Computed values

HSE06 predicts that a regular Si-Si bond with added O near the interface of Si4O5N2 on Si(001) (0.1 Å into the amorphous Si4O5N2 from interface 2) (remark: one site in one model; shallow levels aren't counted; the defect moves or rebonds away from this site) has an equilibrium charge state for any Fermi level position in the Si gap of 0.00 e. r²SCAN predicts that a silicon dangling bond with three silicon neighbors after chlorine addition, close to the interface of Si2N2O with Si(001) (1.0 angstroms inside the silicon from interface 2) (remark: one site in one model; shallow levels aren't counted; a lower structure may be missing) has an equilibrium charge state for any Fermi level position in the Si gap of 0.00 e. TASK gives an extra oxygen atom in an interstitial position near the (001) Si/SiO2 boundary (atomistic model 2) (1.5 Å into the Si from interface 1, bonded to 2 Si at charge 0) (remark: one site in one model; shallow levels aren't counted) an equilibrium charge state for any Fermi level position in the Si gap of 0.00 e. HSE06 gives an O vacancy near the interface of Hf0.5Zr0.5O2/SiO2 on the Si(001) substrate (0.1 Å into amorphous Hf0.5Zr0.5O2 from interface 2, the first SiO2/Hf0.5Zr0.5O2 interface) (remark: one site in one model; shallow levels aren't counted; the defect moves or rebonds away from this site; includes a wider rearrangement of the stack; a lower structure may be missing) an equilibrium charge state for any Fermi level position in the Si gap of 2 e. r²SCAN predicts that H interstitial near the Si3N4–Si(111) interface (0.6 Å inside a-Si3N4 from interface 1, coordinated by 1 N (q = +1) or 1 Si (q = -1)) (remark: one site in one model; shallow levels aren't counted; its depth differs with its charge) has an equilibrium charge state for any Fermi level position in the Si gap of 1 e. r²SCAN predicts that a Si dangling bond (backed by three Si, a centre of the Pb family) with added H near the interface of Si(110) topped by SiO2 and then HfO2 (0.9 Å beneath the top (110) surface of Si in contact with SiO2, interface 1) (remark: one site in one model; shallow levels aren't counted; a lower structure may be missing) has an equilibrium charge state for any Fermi level position in the Si gap of 0.00 e. HISS predicts that B_Si + H near the HfO2/Si(001) interface (3.1 Å beneath the top (001) surface of Si in contact with HfO2, interface 1) (remark: one site in one model; shallow levels aren't counted; the passivant doesn't stay bonded at the defect; its depth differs with its charge) has an equilibrium charge state for any Fermi level position in the Si gap of 0.00 e. r²SCAN predicts that O interstitial near the Al2O3–Si(001) interface (7.7 Å into the Si from interface 2, the lower (001) face of Si against Al2O3, bonded to 2 Si at charge 0) (remark: one site in one model; shallow levels aren't counted) has an equilibrium charge state for any Fermi level position in the Si gap of 0.00 e. HSE06 predicts that O_i near the interfaces of ZrO2 with a SiO2 interlayer on Si(001) (SiO2/Si(001) interface 1 (upper Si face), 0.9 Å into the a-SiO2, bound to 2 Si in the +1 charge state and 2 Si in the -2 state) (remark: one site in one model; shallow levels aren't counted; the defect moves or rebonds away from this site; its depth differs with its charge) has an equilibrium charge state for any Fermi level position in the Si gap of -2 e.